When GaBP2 (R3m) (+0.8% biaxial strain in the (0001) plane) is calculated with HSE06@PBE, the calculated band gap is 1.30 eV.